Computed values

Task: estimate the r2SCAN+rVV10 result for InCl3/Si(111):H, with each top-layer Si bonded to a single H (0.87 intact molecules per nm²).
Answer: deformation energy of the substrate 0.06 eV, molecular deformation energy on adsorption 0.08 eV, E_int between the deformed adsorbate and surface -0.76 eV, nonlocal vdW term of the adsorption energy -0.27 eV, zero-point vibrational energy difference upon adsorption 0.01 eV and ω_max of the adsorbate (harmonic) 372 1/cm

Q: What does r2SCAN+rVV10 give for AlCl3 adsorbed on a diamond (111) slab with each outermost C capped by one H (1.14 intact molecules per nm²)?
A: The deformation energy of the substrate is 0.02 eV, the molecular deformation energy on adsorption is 0.07 eV, the E_int between the deformed adsorbate and surface is -0.56 eV, the nonlocal vdW term of the adsorption energy is -0.33 eV, the zero-point vibrational energy difference upon adsorption is 0.01 eV and the ω_max of the adsorbate (harmonic) is 600 1/cm.

Task: estimate the r2SCAN+rVV10 result for H2O adsorbed on bare anatase TiO2(101) (coverage 0.86 per nm², intact).
Answer: deformation energy of the substrate 0.23 eV, molecular deformation energy on adsorption 0.01 eV, E_int between the deformed adsorbate and surface -1.28 eV, nonlocal vdW term of the adsorption energy -0.13 eV, zero-point vibrational energy difference upon adsorption 0.11 eV and ω_max of the adsorbate (harmonic) 3720 1/cm

Q: What does r2SCAN+rVV10 give for CoCp(CO)2 adsorbed on fluorinated monoclinic HfO2(-111), with 18.3 F per nm² (0.76 intact molecules per nm²) (remark: the surface is metastable, as it has a lower form; a bond of the surface opens)?
A: The deformation energy of the substrate is 0.55 eV, the molecular deformation energy on adsorption is 0.07 eV, the E_int between the deformed adsorbate and surface is -1.57 eV and the nonlocal vdW term of the adsorption energy is -0.44 eV.